Within RPBE//r²SCAN+rVV10, the reaction O-AlEt2* + H → O-AlEt* + C2H6 (ligand's removal by a hydrogen atom; following O-H* + AlEt3 → O-AlEt2* + C2H6; the grafted Al is bonded to one O and one OH of the surface) on α-cristobalite SiO2(101) surface with 4.9 single silanol groups/nm² (computational cell spanning 1.63 nm^2) (remark: not checked against measurements) is found to have a binding energy of the reactant to the surface (negative if bound) of 0.06 eV, a final-state energy with the by-product desorbed, referenced to the isolated reactants of -1.48 eV, a ΔE_rxn from separated reactants to products still adsorbed on the surface of -1.31 eV and an E_des of the gas-phase product of -0.17 eV. The reaction GeH3SiH3(g) → GeH2SiH3* + H* (dissociative adsorption) at the two atoms of one dimer (bare Ge and bare Ge) on clean Ge(001)-(2×1) (2.56 nm² simulation cell) was studied in HSE06-D3(BJ)//r²SCAN+rVV10 (remark: not checked against measurements), where its E_ads of the unreacted molecule (negative = bound) equals -0.78 eV and its energy of the product relative to the separated reactants equals -2.09 eV.